Simulation summary

clean Si(001)-2×1, with its top two layers of Ge, band of the bend of GeH bonded to three Ge (2 modes per cell) at the reacting site after the step AsH3(g) → AsH2* + H* (at the two atoms of one dimer (bare Ge and bare Ge)), computational cell 2.4 nm² in area by r2SCAN+rVV10 (remark: the product may have lower forms) -> harmonic wavenumber of the band's lowest mode 549 cm-1, harmonic wavenumber of the band's highest mode 561 cm-1